DFT results

[hybrid DFT (HSE06)] W4Mo3 [R3m], (11-20) surface, 8.9 Å film (remark: doubtful: it includes the strain energy of another functional's geometry): surface formation energy = 3.59 J m⁻²
[DFT (r2SCAN)] AuCl2K [C2/m, #12], (010) facet, thickness t = 14.8 Å: surface formation energy = 0.12 J m⁻²
[hybrid DFT (HSE06)] Ga2SnTe [I-42d, #122], (110) facet, thickness t = 8.7 Å (remark: doubtful: it includes the strain energy of another functional's geometry): surface formation energy = 0.46 J m⁻²
[DFT (PBEsol)] LaSiZn3 [I4mm, #107], (100) facet, thickness t = 6.2 Å: surface formation energy = 1.32 J m⁻²
[DFT (PBEsol)] Ba2TbNbO6 [I4/m], (100) surface, 8.9 Å film: surface formation energy = 1.01 J m⁻²
[hybrid DFT (HSE06)] CSi6Sn3 [Imm2, #44], (100) facet, thickness t = 7.8 Å (remark: doubtful: it includes the strain energy of another functional's geometry): surface formation energy = 0.85 J m⁻²
[DFT-LDA] S2Sc3 [R-3c, #167], (0001) facet, thickness t = 8.8 Å (remark: doubtful: it includes the strain energy of another functional's geometry): surface formation energy = 1.49 J m⁻²
[rigid-ion Morse (force field)] NiGeO3 [R-3], (11-20) surface, 4.9 Å film: surface formation energy = 1.84 J m⁻²
[TM] YPtPdIn [F-43m], (110) surface, 4.7 Å film (remark: doubtful: it includes the strain energy of another functional's geometry): surface formation energy = 1.26 J m⁻²
[DFT (PBEsol)] Sc2ZrO [Cmmm], (100) surface, 4.8 Å film: surface formation energy = 1.32 J m⁻²
[DFT (r2SCAN)] Br3CsK2 [Immm, #71], (010) facet, thickness t = 10.3 Å: surface formation energy = 0.10 J m⁻²
[DFT (PBEsol)] Bi2Pd5Sr [Immm, #71], (001) facet, thickness t = 5.7 Å: surface formation energy = 1.05 J m⁻²
[MACE-MPA-0 (machine-learned potential)] Fe5Rh [C2/m, #12], (100) facet, thickness t = 8.6 Å: surface formation energy = 2.42 J m⁻²
[PET-OMat-S (machine-learned potential)] CuGeSr [P63/mmc, #194], (11-20) facet, thickness t = 4.1 Å: surface formation energy = 0.83 J m⁻²
[EAM (force field)] MoTa4 [R-3m, #166], (0001) facet, thickness t = 9.4 Å: surface formation energy = 2.72 J m⁻²
[TM] B2Cr2Ni [Immm, #71], (010) facet, thickness t = 10.8 Å (remark: doubtful: it includes the strain energy of another functional's geometry): surface formation energy = 3.89 J m⁻²
[DFT-LDA] ZrTi3N4 [I4/mmm], (100) surface, 8.6 Å film (remark: doubtful: it includes the strain energy of another functional's geometry): surface formation energy = 1.73 J m⁻²
[PBEsol+D3(BJ)] Cl4Sr [P-1, #2], (100) facet, thickness t = 15.3 Å (remark: doubtful: it includes the strain energy of another functional's geometry): surface formation energy = 0.28 J m⁻²
[PBEsol+U] KNaO2Zn [C2/c, #15], (110) facet, thickness t = 9.7 Å (remark: doubtful: it includes the strain energy of another functional's geometry): surface formation energy = 0.59 J m⁻²
[SevenNet-l3i5 (machine-learned potential)] K2GeF6 [Fm-3m], (111) surface, 14.2 Å film: surface formation energy = 0.12 J m⁻²
[PET-OMat-S (machine-learned potential)] AsRuSe [P21/c, #14], (010) facet, thickness t = 9.1 Å: surface formation energy = 1.02 J m⁻²
[DFT (r2SCAN)] In3Sc2Sr [P4/mmm, #123], (101) facet, thickness t = 13.8 Å: surface formation energy = 0.97 J m⁻²
[DFT (r2SCAN)] AsPd2Te [P21/c, #14], (001) facet, thickness t = 8.6 Å: surface formation energy = 0.75 J m⁻²
[r2SCAN+SOC] Ga3RhSc4 [P4/mmm, #123], (110) facet, thickness t = 9.3 Å (remark: doubtful: it includes the strain energy of another functional's geometry): surface formation energy = 1.33 J m⁻²
[DFT (r2SCAN)] La2O6ScY [P21/c, #14], (010) facet, thickness t = 5.9 Å: surface formation energy = 1.15 J m⁻²
[PET-MAD-S 1.6 (machine-learned potential)] CN2Ti6 [P42/mnm, #136], (001) facet, thickness t = 9.1 Å: surface formation energy = 2.86 J m⁻²
[r2SCAN+rVV10] B2CoLaRu [I-4m2, #119], (100) facet, thickness t = 11.3 Å: surface formation energy = 2.50 J m⁻²
[BEEF-vdW] SrMgAg2Zn2 [P-3m1], (11-20) surface, 9.0 Å film (remark: doubtful: it includes the strain energy of another functional's geometry): surface formation energy = 0.76 J m⁻²
[PET-OMAD-S (machine-learned potential)] IrLiSbSc [F-43m, #216], (110) facet, thickness t = 9.0 Å: surface formation energy = 1.10 J m⁻²
[MACE-MPA-0 (machine-learned potential)] cesium silver iron chloride double perovskite, (110) facet, thickness t = 14.3 Å (remark: not the ground state): surface formation energy = 0.14 J m⁻²
[hybrid DFT (HSE06)] GeSn4Te5 [I4, #79], (100) facet, thickness t = 14.7 Å: surface formation energy = 0.20 J m⁻²
[hybrid DFT (HSE06)] Au2RhSc [I-4m2, #119], (100) facet, thickness t = 4.0 Å (remark: doubtful: it includes the strain energy of another functional's geometry): surface formation energy = 1.43 J m⁻²